Simulation summary

NiAs-type magnesium sulfide / PET-OMAD-S (machine-learned potential) / elastic-constant Debye temperature TD 506.1 K
CaP₄ (P2₁/c, no. 14) / vdW-DF3-opt1 / E_form -0.5 eV/atom
Fe₄NiPt₅ (P4/mmm, no. 123), 3 GPa / optPBE-vdW / electronic DOS in a window of about ±0.2 eV centered on the Fermi energy 0.906 states/eV per atom / spin polarization around the Fermi energy -35.89 % / highest spin moment of any atom 2.873 μB
CoSnAl2 (Cmcm) / r²SCAN / electronic DOS in a window of about ±0.2 eV centered on the Fermi energy 0.393 states/eV per atom / GH 56.63 GPa / aggregate Young's modulus Y (VRH) 146.1 GPa / isotropic Poisson ratio (VRH) 0.290 / longitudinal sound velocity vl (polycrystalline) 5.620 km/s / polycrystalline transverse sound velocity 3.058 km/s
C6H16Ga2Cl4N2 (P-1), on the lattice of C6H16Al2Cl4N2 / r2SCAN+D3(BJ) / theoretical direct band gap 5.389 eV
GdNi2P2 (I4/mmm) / MVS / total magnetic moment per atom 1.4 Bohr magnetons per atom
MnTiW₂ (P4/nmm, no. 129), -1.2% equibiaxial strain in (001) / r²SCAN / electronic DOS in a window of about ±0.2 eV centered on the Fermi energy 0.540 states/eV per atom / strain energy 6.515 meV per atom / average in-plane normal stress (+ tensile, − compressive) -5.655 GPa
GaLaN₂ (P3₁21, no. 152) / MACE-MPA-0 (machine-learned potential) / lowest Γ-point phonon frequency excluding acoustic modes (imaginary reported as negative) 66.07 cm⁻¹